Calculated properties

When Mn₃H₂ in Cmcm is calculated with r²SCAN, the volume is 9.4 Å³/atom.

When Co₂ClF₃ in R-3m is calculated with r2SCAN+U+rVV10, the volume is 16.5 Å³/atom.